Simulation summary

Within r2SCAN+D3(BJ), a neutral S vacancy in Al4TeSe2S (P3m1) (32-atom cell, from the pure elements) (remark: doubtful: it includes the strain energy of another functional's geometry) is found to have a formation energy E_f of 4.5 eV.
Neutral antisite Al on the Pt sublattice in B20 PtAl (P213, cubic) (32-atom supercell, Pt-rich conditions) was studied in WC (remark: doubtful: it includes the strain energy of another functional's geometry), where its formation energy E_f equals 4.0 eV.
A neutral Zn vacancy in tetragonal CdZnO2 (P-4m2, tetragonal) (relative to the pure elements, supercell of 32 atoms) was studied in r2SCAN meta-GGA (remark: doubtful: it includes the strain energy of another functional's geometry), where its formation energy E_f equals 6.0 eV.
Within PET-OMat-S (machine-learned potential), a neutral native Cr interstitial in rhombohedral GeCrTe3 (R-3, rhombohedral) (relative to the pure elements, supercell of 30 atoms) (remark: doubtful: it includes the strain energy of another functional's geometry) is found to have a formation energy E_f of 0.9 eV.
A neutral Al-on-As antisite in zinc-blende AlAs (F-43m) (32-atom cell, As-rich) was studied in SevenNet-0+D3(BJ) (machine-learned potential), where its formation energy E_f equals 3.3 eV.
Within MACE-MPA-0 (machine-learned potential), a neutral Si vacancy (site 1 of 2) in ScSi2TaO8 (I-4m2) (36-atom cell, from the pure elements) is found to have a formation energy E_f of 11.8 eV.
Within DFT (PBE), a neutral Ta vacancy (3-fold site) in hexagonal Ta2NbN3 (P-6, hexagonal) (relative to the pure elements, supercell of 36 atoms) is found to have a formation energy E_f of 4.5 eV.
Within DFT (PBE), neutral O in an interstitial position in tetragonal Pb2F2ClBr (P4mm, tetragonal) (relative to the pure elements, supercell of 24 atoms) (remark: doubtful: it includes the strain energy of another functional's geometry) is found to have a formation energy E_f of 1.2 eV.
Within r2SCAN meta-GGA, a neutral As vacancy (next to 1 Ga and 3 In) in monoclinic In3Ga2P3As2 (Cm, monoclinic) (relative to the pure elements, supercell of 30 atoms) is found to have a formation energy E_f of 2.4 eV.
Neutral antisite Al on the Ga sublattice (next to 4 N) in orthorhombic Ga2Al2N3P (Pmm2, orthorhombic) (relative to the pure elements, supercell of 32 atoms) was studied in DFT (PBE) (remark: doubtful: it includes the strain energy of another functional's geometry), where its formation energy E_f equals -1.9 eV.
Within DFT (PBEsol), a neutral N vacancy in rock-salt HfN (32-atom supercell, Hf-rich conditions) is found to have a formation energy E_f of -0.4 eV.
Within PET-OMAD-S+D3(BJ) (machine-learned potential), neutral antisite Al on the Ga sublattice (site 4 of 4) in monoclinic In3Ga4AlAs8 (Pm, monoclinic) (relative to the pure elements, supercell of 32 atoms) is found to have a formation energy E_f of -0.2 eV.
Within PET-OMAD-S (machine-learned potential), a neutral N vacancy (site 1 of 5) in rhombohedral Hf2Ti2NbN5 (R3m, rhombohedral) (relative to the pure elements, supercell of 40 atoms) is found to have a formation energy E_f of 3.1 eV.
Neutral antisite Mg on the Na sublattice in tetragonal NaMgAs (P4/nmm, tetragonal) (-2.4% biaxial (001) strain, 24-atom supercell, elemental reference states) was studied in DFT (PBE), where its formation energy E_f equals 1.1 eV.
Within DFT (PBE), a neutral O vacancy in MgZnO2 (P-4m2) (32-atom cell, from the pure elements) is found to have a formation energy E_f of 4.7 eV.
Within DFT (PBEsol), a neutral I vacancy in demicheleite-(I) (BiSI) (Pnma, orthorhombic) (relative to the pure elements, supercell of 24 atoms) is found to have a formation energy E_f of 2.1 eV.
Within DFT (PBEsol), neutral O in an interstitial position in orthorhombic Ge3Si3N8 (Imm2, orthorhombic) (relative to the pure elements, supercell of 28 atoms) is found to have a formation energy E_f of 1.7 eV.
Within DFT (PBE), a neutral Ge vacancy (site 2 of 4) in Ge4Si (C2/m) (30-atom cell, Si-rich) (remark: doubtful) is found to have a formation energy E_f of 2.2 eV.
Within MACE-MPA-0 (machine-learned potential), a neutral Si vacancy (site 7 of 8) in GeSi4 (R3m) (30-atom cell, Ge-rich) is found to have a formation energy E_f of 2.7 eV.
Within SevenNet-0 (machine-learned potential), a neutral Se-on-Zn antisite in Li2ZnOSe (P4/mmm) (40-atom cell, from the pure elements) is found to have a formation energy E_f of 2.5 eV.
Neutral antisite In on the Ga sublattice in rhombohedral InGaN2 (R3m, rhombohedral) (relative to the pure elements, supercell of 28 atoms) was studied in revPBE (remark: doubtful: it includes the strain energy of another functional's geometry), where its formation energy E_f equals 1.2 eV.
Within PET-OMAD-S+D3(BJ) (machine-learned potential), neutral antisite Se on the S sublattice (site 2 of 3) in trigonal W2S3Se (P3m1, trigonal) (relative to the pure elements, supercell of 24 atoms) is found to have a formation energy E_f of 0.7 eV.
Within SevenNet-0 (machine-learned potential), a neutral Si vacancy in BaLaAl2Si2 (P6/mmm) (36-atom cell, from the pure elements) is found to have a formation energy E_f of 0.2 eV.
Within PBE+D4, a neutral Si-on-C antisite (site 1 of 3) in C3Si3N8 (Pm) (42-atom cell, from the pure elements) (remark: doubtful: it includes the strain energy of another functional's geometry) is found to have a formation energy E_f of -4.2 eV.